r2SCAN+rVV10 predicts that polar orthorhombic (Pca21) ZrO2 with Sr on 3.12% of the cation sites and compensating vacancies on 1.56% of the O sites ((001) film at +2% biaxial strain, one quasi-random Zr31SrO63 cell, uniform polarization reversal through the tetragonal structure) (remark: not checked against measurements; the tetragonal structure is no minimum here, so the path may pass by others) has a ferroelectric switching barrier of 35.5 meV per formula unit, an energy difference between the reversed and initial states at fixed dopant positions of 19.0 meV per formula unit and a P<sub>sp</sub> (half the switching charge along c) of 40.7 μC/cm².